| compound | system | functional | result |
|---|---|---|---|
| gaseous PHF2 | name: difluorophosphine | ωB97X-D3(BJ) | Hirshfeld charge of the phosphorus atom 0.31 e; Hirshfeld charge of the hydrogen atom -0.02 e; net charge on each F atom from Hirshfeld population analysis -0.14 e |
| gaseous PH2(OtBu)⁺ | doublet, cation of: (tert-butoxy)phosphine | ωB97X-D3(BJ) | Hirshfeld charge of the phosphorus atom 0.54 e; stockholder (Hirshfeld) charge on each H atom attached solely to the central P 0.09 e; sum of Hirshfeld atomic charges over the tert-butoxido ligand 0.30 e; Hirshfeld spin density on P 0.65; Hirshfeld spin population on each terminal H atom bonded to the central P 0.05; Hirshfeld spin population on the tert-butoxide ligand 0.24 |
| gaseous PS2⁻ | singlet, anion of: phosphorus disulfide | ωB97X-D3(BJ) | Hirshfeld charge of the phosphorus atom -0.07 e; net charge on each S atom from Hirshfeld population analysis -0.47 e |
| gaseous PCl2(OiPr)⁺ | doublet, cation of: dichloro(isopropoxy)phosphine | ωB97X-D3(BJ) | Hirshfeld charge of the phosphorus atom 0.49 e; least positive Hirshfeld partial charge among the chlorine atoms 0.12 e; maximum Hirshfeld partial charge among the Cl atoms 0.15 e; net Hirshfeld charge on the OiPr ligand 0.24 e; Hirshfeld spin density on P 0.54; lowest Hirshfeld spin population among the chlorine atoms 0.14 |